First-principles data

compound; symmetry; theory; maximum atomic magnetic moment μ_max [μ_B]; magnetisation μ0M [T]; Fermi-level spin polarization magnitude [%]; energy by which FM order is favored over the best competing order [meV per magnetic atom]
Al4 Ca1 Fe1; Pmma, no. 51; DFT (r2SCAN); 1.57; 0.00; 0.00; -12